Simulation summary

When a shorted capacitor of polar (Pca21) Hf0.5Zr0.5O2 (001) between Mo(110) electrodes (8 cation planes thick, ordered alloy, bcc Mo strained to fit the film, abrupt single-domain model, polarization counted from cubic fluorite, with Nb in place of the metal of the electrode's first plane at its top interface, polarized toward the top interface, at the interface that the polarization points toward) is calculated with r²SCAN+rVV10 (remark: not checked against measurements; the film reconstructed here), the areal density of contacts between oxygen in the film and niobium in the electrode is 13.9 per nm², the d$_{min}$(O_film–Nb_electrode) is 2.08 Å, the mean contact distance between the film's oxygen and the electrode's niobium atoms is 2.20 Å, the areal density of contacts between zirconium in the film and niobium in the electrode is 13.9 per nm², the d$_{min}$(Zr_film–Nb_electrode) is 2.92 Å and the mean contact distance between the film's zirconium and the electrode's niobium atoms is 3.27 Å. When a shorted capacitor of tetragonal (P4mm) KNbO3 (001) between NbO2-ended SrNbO3(001) electrodes (17 cation planes thick, ending in KO, cubic perovskite SrNbO3 strained to fit the film, started as one domain, polarity named as it started, at the interface that the polarization points toward) is calculated with r²SCAN+rVV10 (remark: not checked against measurements; the film split into two opposed domains, so its polarization and field are only means), the areal density of contacts between oxygen in the film and niobium in the electrode is 6.3 per nm², the d$_{min}$(O_film–Nb_electrode) is 1.85 Å, the mean contact distance between the film's oxygen and the electrode's niobium atoms is 1.85 Å, the areal density of contacts between potassium in the film and oxygen in the electrode is 25.4 per nm², the d$_{min}$(K_film–O_electrode) is 3.03 Å and the mean contact distance between the film's potassium and the electrode's oxygen atoms is 3.03 Å.